DFT results

ωB97M-V//ωB97X-D3(BJ) gives the gas-phase dissociative ionization e⁻ + AsMe2(NCO) → AsMe2⁺ + NCO + 2 e⁻ (remark: not checked against measurements) a thermochemical reaction threshold ΔE(0 K) of 11.25 eV.
PBE0-D3(BJ)//ωB97X-D3(BJ) predicts that the PHF + H⁺ + 2e⁻ channel in the electron ionization of gas-phase PH2F (remark: not checked against measurements) has a thermochemical reaction threshold ΔE(0 K) of 16.81 eV.
CCSD(T)//ωB97X-D3(BJ) gives the gas-phase DI channel e⁻ + WOS → 2e⁻ + WS⁺ + O (remark: not checked against measurements; a large triples correction; a ground state's spin is unsure) a thermochemical reaction threshold ΔE(0 K) of 14.50 eV.
PBE0-D3(BJ)//ωB97X-D3(BJ) gives the gas-phase dissociative ionization e⁻ + AlMe2(dmp) → AlMe2⁺ + dmp + 2 e⁻ (dmp: 3-dimethylaminopropyl) (remark: not checked against measurements) a thermochemical reaction threshold ΔE(0 K) of 10.39 eV.
ωB97M-V//ωB97X-D3(BJ) predicts that the gas-phase DI channel e⁻ + MoOBr3 → 2e⁻ + MoBr3⁺ + O (remark: not checked against measurements) has a thermochemical reaction threshold ΔE(0 K) of 14.69 eV.
PBE0-D3(BJ)//ωB97X-D3(BJ) predicts that the gas-phase dissociative ionization e⁻ + InMeCl → InMe + Cl⁺ + 2 e⁻ (remark: not checked against measurements) has a thermochemical reaction threshold ΔE(0 K) of 15.81 eV.
r²SCAN-D4//ωB97X-D3(BJ) gives dissociative attachment of an electron to an isolated SnCl2(py) molecule to give SnCl(py) and an atomic chlorine anion (py: pyridine) (remark: not checked against measurements) a thermochemical reaction threshold ΔE(0 K) of 0.45 eV.
r²SCAN-D4//ωB97X-D3(BJ) predicts that the gas-phase dissociative electron attachment e⁻ + Mo(C2H4)(CO) → Mo(C2H4)⁻ + CO (remark: not checked against measurements; a ground state's spin is unsure) has a thermochemical reaction threshold ΔE(0 K) of 1.05 eV.
B2GP-PLYP-D3(BJ)//ωB97X-D3(BJ) predicts that gas-phase negative ion formation via e⁻ + RuCl2Br2 → RuClBr2⁻ + Cl (remark: not checked against measurements) has a thermochemical reaction threshold ΔE(0 K) of -0.91 eV.
CCSD(T)//ωB97X-D3(BJ) predicts that the gas-phase DI channel e⁻ + Si(SiH3)F → 2e⁻ + Si(SiH3)⁺ + F (remark: not checked against measurements) has a thermochemical reaction threshold ΔE(0 K) of 13.61 eV.
B2GP-PLYP-D3(BJ)//ωB97X-D3(BJ) predicts that the gas-phase dissociative ionization e⁻ + SiMe4 → SiMe3⁺ + CH3 + 2 e⁻ (remark: not checked against measurements) has a thermochemical reaction threshold ΔE(0 K) of 10.01 eV.
CCSD(T)//ωB97X-D3(BJ) predicts that the gas-phase electron-impact dissociative ionization SbF + e⁻ → F⁺ + Sb + 2e⁻ (remark: not checked against measurements) has a thermochemical reaction threshold ΔE(0 K) of 21.40 eV.
ωB97M-V//ωB97X-D3(BJ) predicts that the gas-phase dissociative ionization e⁻ + GeH2(NMe3) → GeH2 + NMe3⁺ + 2 e⁻ (remark: not checked against measurements) has a thermochemical reaction threshold ΔE(0 K) of 8.88 eV.
B2GP-PLYP-D3(BJ)//ωB97X-D3(BJ) gives the gas-phase ion-pair formation e⁻ + SnHMe3 → SnHMe2⁺ + CH3⁻ + e⁻ (remark: not checked against measurements) a thermochemical reaction threshold ΔE(0 K) of 9.59 eV.
B2GP-PLYP-D3(BJ)//ωB97X-D3(BJ) predicts that the gas-phase ion-pair formation e⁻ + NEtMe2 → CH2NMe2⁺ + CH3⁻ + e⁻ (parent molecule: ethyldimethylamine) (remark: not checked against measurements) has a thermochemical reaction threshold ΔE(0 K) of 8.82 eV.
r²SCAN-D4//ωB97X-D3(BJ) gives the gas-phase dissociative ionization e⁻ + GeMe3F → GeMe3⁺ + F + 2 e⁻ (remark: not checked against measurements) a thermochemical reaction threshold ΔE(0 K) of 12.06 eV.
B2GP-PLYP-D3(BJ)//ωB97X-D3(BJ) gives gas-phase negative ion formation via e⁻ + CoO(OH) → Co(OH)⁻ + O (remark: not checked against measurements) a thermochemical reaction threshold ΔE(0 K) of 3.52 eV.
PBE0-D3(BJ)//ωB97X-D3(BJ) predicts that the gas-phase ion-pair formation e⁻ + Rh(NH2)(chd) → Rh(NH2)⁻ + chd⁺ + e⁻ (chd: 1,3-cyclohexadiene) (remark: not checked against measurements; the double hybrid and the other functionals disagree) has a thermochemical reaction threshold ΔE(0 K) of 10.02 eV.
B2GP-PLYP-D3(BJ)//ωB97X-D3(BJ) gives the electron-induced dipolar dissociation of gaseous ReO2F2 into O⁻ and ReOF2⁺ (remark: not checked against measurements; a ground state's spin is unsure) a thermochemical reaction threshold ΔE(0 K) of 14.16 eV.
r²SCAN-D4//ωB97X-D3(BJ) predicts that the gas-phase dissociative electron attachment e⁻ + Sn(OH)(OiPr) → Sn(OiPr)⁻ + OH (remark: not checked against measurements) has a thermochemical reaction threshold ΔE(0 K) of 2.95 eV.
B2GP-PLYP-D3(BJ)//ωB97X-D3(BJ) predicts that the gas-phase dissociative ionization e⁻ + Hdmae → CH2NMe2 + CH2OH⁺ + 2 e⁻ (parent molecule: 2-dimethylaminoethanol) (remark: this method's mean absolute error is over its lab check's limit) has a thermochemical reaction threshold ΔE(0 K) of 10.77 eV.
ωB97M-V//ωB97X-D3(BJ) gives the ionizing electron collision that splits a free SF molecule to give F + S⁺ + 2e (remark: not checked against measurements) a thermochemical reaction threshold ΔE(0 K) of 14.13 eV.
PBE0-D3(BJ)//ωB97X-D3(BJ) predicts that the gas-phase dissociative electron attachment e⁻ + ZnH(NHtBu) → ZnH⁻ + NHtBu (remark: not checked against measurements) has a thermochemical reaction threshold ΔE(0 K) of 2.43 eV.
PBE0-D3(BJ)//ωB97X-D3(BJ) gives the gas-phase dissociative ionization e⁻ + SnMeCl3 → SnCl3⁺ + CH3 + 2 e⁻ (remark: not checked against measurements) a thermochemical reaction threshold ΔE(0 K) of 11.50 eV.